Simulation summary

adsorbate-free Co(0001), surface Co atom (bonded to 9 Co, and to B and Cl of the adsorbate; 0.1 Å above the adsorbate-free surface's top heavy atom; one of 3 alike) beside the adsorbed product of the step BCl3 → BCl2* + Cl*, coverage = 1.19/nm2
functional: RPBE ΔSCF on r2SCAN+rVV10 geometries
remark: its lab check passed, but had no case like this; its calibration, in a metal, may not carry over; the product may have lower forms; about the mean of a spin-split line
Co 2p3/2 binding energy (referenced to the Fermi level, calibrated to one measured line): 778.22 eV

bare, unpassivated (-111) surface of the monoclinic polymorph of ZrO2, Co atom (in C12H10Co2O6; bonded to 4 C and Co, and to O of the surface) of reacted dicobalt hexacarbonyl tert-butylacetylene (rearranged), coverage = 0.75/nm2
functional: PBEsol ΔSCF on r2SCAN+rVV10 geometries
remark: its lab check passed, but had no case like this; its calibration, in a metal, may not carry over; other products may be lower; less sure for a transition metal in a compound
BE(Co 2p3/2) relative to E_vac of the surface prior to adsorption (single-line experimental calibration): 786.38 eV

adsorbate-free Ir(111), Co atom (in C11H10Co2O5; bonded to 4 C and Co, and to Ir of the surface) of the adsorbed product of the step CCTBA → CO* + C11H10Co2O5* (CCTBA dissociates at its Co-C bond), coverage = 0.98/nm2
functional: RPBE ΔSCF on r2SCAN+rVV10 geometries
remark: its lab check passed, but had no case like this; its calibration, in a metal, may not carry over; the product may have lower forms; less sure for a transition metal in a compound
Co 2p3/2 binding energy (referenced to the Fermi level, calibrated to one measured line): 778.66 eV